Computed values

We ran r²SCAN on orthorhombic Ba2CF2O3 (space group #60) and found that its field gradient Vzz (Ba) is 8.52 ×10²¹ V/m², its field gradient's asymmetry (Ba) is 0.54, its quadrupole coupling size (Ba) is 48.6 MHz, its highest NQR line (Ba) is 25.5 MHz, its field gradient Vzz (C) is 3.07 ×10²¹ V/m² and its field gradient's asymmetry (C) is 0.02.
When trigonal magnesium indium molybdenum fluoride (MgInMoF6) (space group #163) is calculated with r2SCAN+U, the field gradient Vzz (F) is 6.55 ×10²¹ V/m² and the field gradient's asymmetry (F) is 0.71.
We ran r²SCAN on monoclinic scandium manganese silicide (Sc2MnSi2) (space group #12) and found that its field gradient Vzz (Mn) is -2.18 ×10²¹ V/m², its field gradient's asymmetry (Mn) is 0.61, its quadrupole coupling size (Mn) is 17.4 MHz and its highest NQR line (Mn) is 4.90 MHz.
We ran r²SCAN on rhombohedral Ca2Pd5Zn12 intermetallic (space group #166) and found that its field gradient Vzz (Ca) is 0.18 ×10²¹ V/m², its field gradient's asymmetry (Ca) is 0.00, its quadrupole coupling size (Ca) is 0.182 MHz and its highest NQR line (Ca) is 0.039 MHz.
When rhombohedral strontium gallium rhodium oxide (Sr3GaRhO6) (space group #167) is calculated with r²SCAN, the field gradient Vzz (Sr) is 6.23 ×10²¹ V/m², the field gradient's asymmetry (Sr) is 0.33, the quadrupole coupling size (Sr) is 46.0 MHz, the highest NQR line (Sr) is 7.59 MHz, the field gradient Vzz (Ga) is -3.99 ×10²¹ V/m² and the field gradient's asymmetry (Ga) is 0.00.
We ran r²SCAN on monoclinic FePd8Al2 intermetallic (space group #12) and found that its field gradient Vzz (Fe) is -4.85 ×10²¹ V/m², its field gradient's asymmetry (Fe) is 0.43, its field gradient Vzz (Al) is -1.05 ×10²¹ V/m², its field gradient's asymmetry (Al) is 0.71, its quadrupole coupling size (Al) is 3.74 MHz and its highest NQR line (Al) is 1.04 MHz.
When cubic Mo6AlSn intermetallic (space group #200) is calculated with r²SCAN, the field gradient Vzz (Mo) is 5.42 ×10²¹ V/m², the field gradient's asymmetry (Mo) is 0.67, the quadrupole coupling size (Mo) is 2.88 MHz, the highest NQR line (Mo) is 0.805 MHz, the field gradient Vzz (Al) is 0.00 ×10²¹ V/m² and the field gradient Vzz (Sn) is 0.00 ×10²¹ V/m².
When orthorhombic lead uranium sulfide (Pb2US4) (space group #55) is calculated with r2SCAN+rVV10, the field gradient Vzz (Pb) is 8.23 ×10²¹ V/m² and the field gradient's asymmetry (Pb) is 0.87.